compound & theory & remark & calculated gap without tail states [eV] \\
\hline
Ge$_{0.39}$Te$_{0.305}$Se$_{0.305}$ glass & HSE06 & a learned potential made the glass & 1.513 \\